DFT results

wurtzite GaN [P6_3mc], defect pair of Al substituting for Ga and a native N interstitial, charge +2, spin 1/2, about C1 symmetry, nucleus: N with 1 N at 1.18 Å and 1 Al at 1.91 Å, part of the defect and with the most spin by r²SCAN on HSE06 geometries -> quadrupolar coupling constant CQ for nitrogen-14 5.06 MHz, spin-up minus spin-down electron count in the atom's Voronoi cell 0.519 electrons
β-Si3N4, Au substituting for Si, charge 0, spin 1/2, about C1 symmetry, nucleus: N with 2 Si at 1.69 Å and 1 Au at 2.14 Å, with the most spin by r²SCAN on HSE06 geometries (remark: the ground state is unsure) -> quadrupolar coupling constant CQ for nitrogen-14 3.37 MHz, spin-up minus spin-down electron count in the atom's Voronoi cell 0.325 electrons